Simulation summary

BaZnAg3 (space group I4mm) / GGA-PBEsol / elastic constant C33 74.50 GPa / elastic constant C44 18.14 GPa / Poisson's ratio (Hill average) 0.398 / longitudinal speed of sound in a polycrystal 3.116 km/s / transverse speed of sound in a polycrystal 1.281 km/s / elastic Debye temperature 151.8 K
In4Al2PAs5 (space group P3m1, trigonal) / PBEsol+D3(BJ) / volume 25.1 Å³ per atom